Within r2SCAN meta-GGA, NH2-containing Si_3≡Si dangling-bond site near the HfO2/Si(001) interface (d = 0.7 Å into Si, interface 2: lower Si(001)/HfO2) (remark: one site in one model; the passivant also bonds to other atoms; its depth differs with its charge; this method missed its lab check) is found to have a N–H interatomic distance, q = 0 of 1.023 Å, a harmonic N-H stretch frequency at charge 0 of 3415 cm^-1, an anharmonic ν(N-H), q = 0 of 3265 cm^-1, a harmonic vibrational frequency of the N-D stretch, charge 0 of 2495 cm^-1 and an anharmonically corrected N-D stretch wavenumber for charge state 0 of 2415 cm^-1.

a Ge dangling bond (backed by two O and one Ge) with added NH2 near the interface of GeO2 on Ge(001) (model 2) (1.2 Å into the amorphous GeO2 from interface 1) was studied in r2SCAN meta-GGA (remark: one site in one model; its depth differs with its charge; this method missed its lab check), where its N–H interatomic distance, q = 0 equals 1.017 Å, its harmonic N-H stretch frequency at charge 0 equals 3485 cm^-1, its anharmonic ν(N-H), q = 0 equals 3335 cm^-1, its harmonic vibrational frequency of the N-D stretch, charge 0 equals 2547 cm^-1 and its anharmonically corrected N-D stretch wavenumber for charge state 0 equals 2466 cm^-1.